First-principles data

Compound; Symmetry; System; Method; Remark; Result
orthorhombic Zr2FeCo2; Immm, no. 71; -; r2SCAN; -; "D(E) averaged from about 0.2 eV below to about 0.2 eV above EF 0.851 states/eV per atom; degree of spin polarisation around EF -14.33 %; maximum atom-resolved spin moment 2.587 Bohr magnetons"
CrB2; R-3m; +2.4% biaxial strain in the (10-10) plane, other dimensions held; PBEsol; -; "D(E) averaged from about 0.2 eV below to about 0.2 eV above EF 0.436 states/eV per atom; ΔE vs. the undeformed cell 20.21 meV per atom; average in-plane stress (tensile positive) 16.63 GPa"
tetragonal Cu2CoAl2; I4/mmm, no. 139; -; PBEsol; -; "D(E) averaged from about 0.2 eV below to about 0.2 eV above EF 0.669 states/eV per atom; degree of spin polarisation around EF -50.52 %; maximum atom-resolved spin moment 1.142 Bohr magnetons"
Sc6RuTe2; P-62m; -1.5% uniaxial strain along [1-100]; PBEsol; doubtful: the cells may differ in a second way, such as a distortion that only some of them made, so their differences needn't come from the stated change; D(E) averaged from about 0.2 eV below to about 0.2 eV above EF 1.006 states/eV per atom
tetragonal Pt5Ni2; I4/mmm, no. 139; -; HSE06; doubtful: the run may have ended in a false, metastable or unconverged electronic or spin state; "D(E) averaged from about 0.2 eV below to about 0.2 eV above EF 0.574 states/eV per atom; degree of spin polarisation around EF -48.92 %; maximum atom-resolved spin moment 1.101 Bohr magnetons"
monoclinic InPbBi; Cm, no. 8; -; PBEsol+D3(BJ); -; D(E) averaged from about 0.2 eV below to about 0.2 eV above EF 0.508 states/eV per atom
tetragonal La4Al2O; I4/mmm, no. 139; +2.4% shear, axes [110] and [001]; r2SCAN; -; "D(E) averaged from about 0.2 eV below to about 0.2 eV above EF 0.693 states/eV per atom; ΔE vs. the undeformed cell 0.718 meV per atom; τ 0.324 GPa"
monoclinic RuGe; C2/m, no. 12; uniaxially strained by -2% along [001]; PBEsol; -; D(E) averaged from about 0.2 eV below to about 0.2 eV above EF 0.692 states/eV per atom
orthorhombic HfAu5; Cmmm, no. 65; -; r2SCAN; -; D(E) averaged from about 0.2 eV below to about 0.2 eV above EF 0.409 states/eV per atom
SrMnZnAs; P4/nmm; on the lattice of SrMnZnP; HSE06; doubtful: a control may not isolate what it is meant to, or may not be quite as described; "D(E) averaged from about 0.2 eV below to about 0.2 eV above EF 0.356 states/eV per atom; degree of spin polarisation around EF -8.56 %; maximum atom-resolved spin moment 4.173 Bohr magnetons"
tetragonal Sr2RuS4; I4/mmm, no. 139; at 1 GPa; HSE06; -; D(E) averaged from about 0.2 eV below to about 0.2 eV above EF 0.255 states/eV per atom
rhombohedral GaCoF6; R-3, no. 148; -; LDA+U; doubtful: the run may have ended in a false, metastable or unconverged electronic or spin state; D(E) averaged from about 0.2 eV below to about 0.2 eV above EF 0.629 states/eV per atom
orthorhombic Lu3CP; Cmcm, no. 63; -; HSE06; -; "D(E) averaged from about 0.2 eV below to about 0.2 eV above EF 0.472 states/eV per atom; G_VRH 67.73 GPa; VRH-averaged elastic modulus E 164.4 GPa; Poisson's ratio (Hill) 0.214; longitudinal sound velocity vl (polycrystalline) 4.369 km/s; shear sound speed (polycrystalline) 2.636 km/s"
tetragonal TaW6Ru; P4/mmm, no. 123; -; BLYP; -; D(E) averaged from about 0.2 eV below to about 0.2 eV above EF 0.737 states/eV per atom
cubic CmPt2; Fd-3m, no. 227; -; PBEsol; -; "D(E) averaged from about 0.2 eV below to about 0.2 eV above EF 0.502 states/eV per atom; maximum atom-resolved spin moment 6.692 Bohr magnetons"
VCu5; Cmmm; -; PBEsol; -; "D(E) averaged from about 0.2 eV below to about 0.2 eV above EF 0.714 states/eV per atom; degree of spin polarisation around EF 26.03 %; maximum atom-resolved spin moment 1.573 Bohr magnetons"